First-principles data

- Ru(cyclo[CH2CHCHCHCHCH])(C6H6) adsorbed on Al-terminated RuAl(100): rev-vdW-DF2 (remark: this method missed its lab check; some starts fell apart, so it may be short-lived) formation energy (against Ru(s), CH4(g) and H2(g)) 12.20 eV
- V_O defect in the interface region of a-Al₂O₃ on a-SiO₂, 4.4 Å into a-Al₂O₃ from interface 1, 3 Al neighbors (EF = E_VBM of a-Al₂O₃, μ set by O₂ molecules): HSE06 (remark: one site in one model; includes a wider rearrangement of the stack; not checked against measurements) formation energy (charge +1) 2.46 eV
- atomic B adsorbed on Rh(111) precovered with 13.9 F per nm², 1.01 nm² cell: rev-vdW-DF2 (remark: this method missed its lab check on clean surfaces) formation energy (against BH3(g) and H2(g)) 0.32 eV, change in adsorption energy from the clean surface (positive if weaker) 1.61 eV
- molecular O₂ trapped interstitially in an amorphous In/Ga/Zn oxide, In:Ga:Zn = 2:1:1, at a site next to a void, relaxing in charge state 0 to triplet O₂ with one O not bonded to any metal and the other bonded to Zn at 2.49 Å, Fermi level at the CBM, relative to O₂ gas: DD-PBE0 (remark: a learned potential made the glass; not checked against measurements, and a related check on crystals missed; without dispersion; one site in one model) formation energy (charge 0) 1.27 eV, formation energy (charge -1) 0.49 eV
- oxygen interstitial (O_i) in a-In-Ga-Zn-O with In:Ga:Zn = 2:1:2, at a site where it rests at charge 0 as a peroxide ion, with O bonded to Ga at 1.93 Å, In at 2.32 Å, In at 2.50 Å, and O bonded to Ga at 1.99 Å, Zn at 2.05 Å, Fermi level at the conduction band minimum, against ½O2: HSE06 (relaxed in HSE06) (remark: a learned potential made the glass; not checked against measurements, and a related check on crystals missed; one site in one model; includes a lasting rearrangement of the glass) formation energy (charge -1) 0.64 eV, formation energy (charge -2) -0.51 eV
- SiCl₃/Mo(111) adsorption system: RPBE//rev-vdW-DF2 (remark: the same calculation in rev-vdW-DF2 missed its lab check; some starts fell apart, so it may be short-lived) formation energy (against HCl(g), SiH4(g) and H2(g)) -3.78 eV
- amorphous Ta₇₅Si₂₅ with an Ta vacancy, averaged over the different sites: RPBE on r²SCAN geometries (remark: not checked against measurements; a learned potential made the glass; sites were chosen for an easy hop of the host's atom) formation energy (against bulk Ta) 2.60 eV
- chlorine incorporated in place of oxygen in an amorphous In-Ga-O network (In-to-Ga ratio of 2 to 1), on O site, pre-defect bond distances 1.90 Å to Ga and 2.14/2.20/2.43 Å to In, EC − EF = 0, w.r.t. ½Cl₂ and ½O₂: HSE06 (remark: a learned potential made the glass; not checked against measurements; one site in one model) formation energy (charge +1) 2.35 eV